compound & space group & system & method & remark & result \\
\hline
C & Fd$\bar{3}$m, cubic & substitutional gallium dopant, charge +1, spin 1, about C3v symmetry, nucleus: C with 4 C at 1.53 to 1.54 Å, 2.35 Å from the atom with the most spin, mean of 6 alike & HSE & probably depends on the cell's size & principal ¹³C hyperfine value (smallest in size) 3.78 MHz; principal ¹³C hyperfine value (middle in size) 4.12 MHz; principal ¹³C hyperfine value (largest in size) 11.9 MHz; core-polarization part of the isotropic ¹³C hyperfine coupling -2.83 MHz \\
cubic Y$_{2}$O$_{3}$ & - & defect pair of silicon substituting for yttrium and germanium substituting for yttrium, charge 0, C1 symmetry, local vibrational mode: the 2nd highest of 4, mainly a stretch of O-Si & PBEsol at r2SCAN's lattice & its lab check passed, but had no case like this & harmonic wavenumber 752 cm-1 \\
interstitial H near the interface of amorphous Al2O3 on amorphous Si3N4 & - & 0.5 Å into the amorphous Al2O3 from interface 2, bonded to 1 O at charge +1, bonded to 2 Al at charge -1 & HSE & one site in one model; a metastable level; the H stays a proton, with its electrons on the stack's own atoms; its depth differs with its charge; this method missed its lab check; includes rebonding & vertical level above valence band of amorphous Si3N4 (charge 0 to +1) 0.81 eV; relaxation energy after the vertical transition (charge 0 to +1) 1.61 eV; mass-weighted displacement ΔQ between the charge states (+1/0) 7.9 amu^½ Å \\
V_C near the interface of Al$_{2}$O$_{3}$ on the 4H polytype of SiC, (0001) face & - & 5.9 Å into 4H-SiC from interface 2 (C face, (000$\bar{1}$), 4H-SiC/Al$_{2}$O$_{3}$), site bonded to 4 Si & HSE & one site in one model; this method missed its lab check & vertical level above valence band of 4H-SiC (charge +2 to +1) 2.11 eV; relaxation energy after the vertical transition (charge +2 to +1) 0.53 eV; vertical level above valence band of 4H-SiC (charge +1 to +2) 0.92 eV; relaxation energy after the vertical transition (charge +1 to +2) 0.65 eV; mass-weighted displacement ΔQ between the charge states (+2/+1) 2.1 amu^½ Å \\
an O vacancy with added H near the interface of orthorhombic Hf0.5Zr0.5O2(100) on amorphous SiO2 & - & 0.3 Å into the orthorhombic Hf0.5Zr0.5O2 from interface 2 & HSE & one site in one model; shallow levels aren't counted; the passivant doesn't stay bonded at the defect; a nearby site is lower; a lower state of another sort isn't counted; includes a wider rearrangement of the stack; its depth differs with its charge & stable charge with the Fermi level at the VBM of orthorhombic Hf0.5Zr0.5O2 3 e; stable charge with the Fermi level at the CBM of orthorhombic Hf0.5Zr0.5O2 1 e \\
BP & F$\bar{4}$3m, cubic & N substituting for P at the (111) coherent twin boundary, rotation twin, q = 0 & r2SCAN (VASP) & not checked against measurements & segregation energy (on the site nearest the fault plane, negative if bound) 0.100 eV; segregation energy (on the lowest site near the fault, negative if bound) 0.002 eV \\
shorted MIM structure of (001)-oriented P4mm BaTiO$_{3}$ with (110)-oriented, oxygen-terminated RuO$_{2}$ plates & - & 11 cation planes thick, ending in BaO, rutile RuO2 strained to fit the film, single domain, polarity named as it started, planes counted from the interface that the polarization points away from & r2SCAN+rVV10 & not checked against measurements; the film didn't stay uniform, so its phase and any polarization are only the starting ones; an interface reacted & out-of-plane polar cation-anion offset in cation plane 7 0.09 Å; out-of-plane polar cation-anion offset in cation plane 8 0.09 Å; out-of-plane polar cation-anion offset in cation plane 9 0.12 Å; out-of-plane polar cation-anion offset in cation plane 10 0.05 Å; out-of-plane polar cation-anion offset in cation plane 11 -0.01 Å \\
wurtzite AlN with 4.17% Sr and 4.17% Hf on the cation sublattice & - & σ = 0, Al$_{44}$Sr$_{2}$Hf$_{2}$N$_{48}$ SQS (one configuration), homogeneous P reversal, wurtzite → h-BN-like → inverted wurtzite & LDA & the same calculation in r2SCAN+rVV10 missed its lab check; real films switch at far lower fields & intrinsic coercive field from the path's steepest slope (forward) 25.6 MV/cm; intrinsic coercive field from the path's steepest slope (backward) 25.4 MV/cm \\
cristobalite-like GeSe$_{2}$ & I$\bar{4}$2d, tetragonal & iridium substituting for germanium & HSE & - & zero phonon line (electron capture at charge 0) 1.26 eV; relaxation energy (electron capture at charge 0) 0.30 eV; mean phonon energy (electron capture at charge 0) 20 meV; lower bound on the Huang Rhys factor (electron capture at charge 0) 15.2; classical barrier to nonradiative capture (electron capture at charge 0) 0.78 eV; emission peak if radiative (electron capture at charge 0) 0.96 eV \\
monoclinic ZrO2 & P21/c & Cl on O's site next to interstitial H, charge +1, spin 1/2, on the O site with 3 Zr at a mean 2.09 Å, about C1 symmetry, nucleus: O with 4 Zr at 2.14 to 2.27 Å, 2.2 Å from the atom with the most spin & HSE & this charge is never the stable one & isotropic ¹⁷O hyperfine coupling a 2.28 MHz; axial ¹⁷O hyperfine coupling b (A∥ = a + 2b) -2.81 MHz; quadrupole coupling eQVzz/h of ¹⁷O -0.76 MHz; field-gradient asymmetry η 0.79; net spin on the atom (in its Voronoi cell) 0.031 electrons; net p spin on the atom (in its PAW sphere) 0.004 electrons \\
amorphous phase of In-Ga-Zn-O with 1:1:4 cation stoichiometry & - & O atom (bonded to 1 In, 1 Ga and 1 Zn at 1.88 to 2.16 Å), undefected host, quenched structure no. 6 & HSE06 on r2SCAN geometries & such values missed their lab check; a learned potential made the glass & quadrupole coupling C_Q of ¹⁷O 2.88 MHz \\
Cd-doped wurtzite ZnS with Cd on 8.33% of cation sites & - & unstressed, disorder represented by a single Zn$_{44}$Cd$_{4}$S$_{48}$ quasirandom cell & r2SCAN+rVV10 & not checked against measurements & longitudinal sound speed along c at open circuit 5.91 km/s \\
hydroxylated m-HfO$_{2}$($\bar{1}$11), OH_t = 2.3 nm⁻² and OH_br = 2.3 nm⁻² (t = terminal, br = bridging) & - & reaction O-H* + SiH2(NEt2)2 → O-SiH2(NEt2)* + HNEt2 (first ligand exchange), 1.31 nm² surface cell & RPBE//r2SCAN+rVV10 & r2SCAN+rVV10 missed its lab check on barriers; a barrierless path may exist; a higher saddle may lie on the way; a lower path may exist; the reference surface relaxed to a lower form & activation barrier (largest rise from a minimum to a saddle) 0.55 eV \\
zircon-type HfSiO$_{4}$ & - & tungsten substituting for hafnium & G0W0 from r2SCAN + r2SCAN relaxation energies & spin-orbit coupling matters here, and is left out; less sure for a partly filled d or f shell; the host's gap may be too narrow; not converged with the cell's size; not checked against measurements & transition level above valence band (+2/+1) 2.93 eV \\
pristine Cu(110) & - & ordered monolayer of the carboxylic acid C5H10O2 (R-COOH → RCOO* + ½ H2, R = butyl), 5.58 molecules per square nanometre, with 1 in the computational cell & optB88-vdW on rev-vdW-DF2 geometries & this kind of calculation missed its lab check; such changes were mostly too negative; noisy by about 0.05 eV; a thicker slab binds a little more weakly & change in work function on coating -0.15 eV \\
InGaZnO4 & P2/m & N on O's site next to N on O's site, Ga and Zn ordered in rows, charge +1, spin 1/2, on the O site with 2 Ga and 2 Zn at a mean 1.99 Å and the O site with 2 Ga and 2 Zn at a mean 1.99 Å, about C2h symmetry, nucleus: O with 2 Ga at 1.88 to 2.16 Å and 2 Zn at 1.97 to 1.99 Å, 3.32 Å from the atom with the most spin, mean of 4 alike & r2SCAN on HSE06 geometries & in a test radical the isotropic part was over 25% off the all-electron value & isotropic ¹⁷O hyperfine coupling a -3.49 MHz; axial ¹⁷O hyperfine coupling b (A∥ = a + 2b) -1.77 MHz \\
polar orthorhombic (Pca21) HfO2 with Sc on 6.25% of the cation sites and compensating vacancies on 1.56% of the O sites & - & (111) film at 0% biaxial strain, one quasi-random Hf30Sc2O63 cell, uniform polarization reversal with oxygen crossing the cation planes, through Pbcm & r²SCAN & the same calculation in r2SCAN+rVV10 missed its lab check; real films switch at far lower fields & intrinsic coercive field from the path's steepest slope (forward) 19.2 MV/cm; intrinsic coercive field from the path's steepest slope (backward) 19.0 MV/cm \\
the gas-phase abstraction Si(CH3)4 + Cl → Si(CH2)(CH3)3 + HCl & - & - & transition-state theory with Eckart tunneling on CCSD(T)//ωB97X-D3(BJ) & this method's rates of abstraction were about tenfold off measurements & log10 of the rate constant in cm³ molecule⁻¹ s⁻¹ (100 °C, high-pressure limit) -10.3; log10 of the rate constant in cm³ molecule⁻¹ s⁻¹ (200 °C, high-pressure limit) -10.4; log10 of the rate constant in cm³ molecule⁻¹ s⁻¹ (300 °C, high-pressure limit) -10.5; log10 of the rate constant in cm³ molecule⁻¹ s⁻¹ (400 °C, high-pressure limit) -10.5 \\
reaction Ru(acac)2(CO)2* → Ru(CH3C(O)CHC(CH2)O)(acac)(CO)2* + H* on Ru(10-11) & - & acac: acetylacetonate & optB88-vdW//rev-vdW-DF2 & the same calculation in rev-vdW-DF2 missed its lab check; close to its periodic image, so may depend on the cell's size & activation barrier from the adsorbed reactant 0.13 eV; energy of the transition state relative to the gas-phase reactant -4.16 eV \\
interstitial C near the interface of SiO2 on the polar faces of 4H-SiC (model 3) & - & 1.3 Å into the amorphous SiO2 from interface 1, the Si face, (0001), of 4H-SiC against SiO2, bonded to 1 O + 1 Si at charge +2, bonded to 1 O + 2 Si at charge -2 & HSE & one site in one model; this method missed its lab check & isotropic C-13 hyperfine coupling of the atom with the most spin (charge state -1) 62.8 MHz \\
homogeneous gas-phase protolytic reaction between SiBr$_{3}$NH$_{2}$ and NH$_{3}$ producing SiBr$_{2}$(NH$_{2}$)$_{2}$ and HBr & - & - & r2SCAN-D4//ωB97X-D3(BJ) & - & reaction enthalpy at 298 K 7.9 kJ/mol \\
Cl-covered Ge(110) & - & reaction SiH3(g) + Cl* → SiH3Cl(g) (abstraction by a radical) at a surface Ge atom, 1.36 nm² cell & HSE06-D3(BJ)//r2SCAN+rVV10 & r2SCAN+rVV10 missed its lab check on barriers; includes the strain of a crowded layer; no saddle was found & overall barrier (largest rise from any state to a later one, desorption included) 0.41 eV \\
gaseous CuC5F6HN2 in the saturated vapor over solid Cu3(C5HF6N2)3 (C5HF6N2 has SMILES FC(F)(F)c1cc(C(F)(F)F)[n-]n1) & - & crystalline molecular solid, P$\bar{1}$ symmetry, primitive-cell Z = 2 & r2SCAN-D4//rev-vdW-DF2 & the same calculation in rev-vdW-DF2 missed its lab check on differences between like compounds; melting and decomposition are ignored; this method overstates metal-organics' vapor pressures, on average over tenfold; a very soft mode may overstate the entropy and pressure & mole fraction (at the temperature where the vapor pressure is 1 Torr) 4e-20 \\
rock salt Zn0.67Mg0.33O with Se on 4.17% of the anion sites & - & unstressed, disorder represented by a single Zn$_{32}$Mg$_{16}$O$_{46}$Se$_{2}$ quasirandom cell & r2SCAN+rVV10 & - & volume per cation site 19.79 Å³ \\